DFT results

## the gas-phase reaction SeH(NHMe) → Se + MeNH2
ωB97M(2)//PBE0-D3(BJ) results
remark: not checked against measurements; the products need a change of spin
enthalpy of activation at 298 K (one step): 147.8 kJ mol⁻¹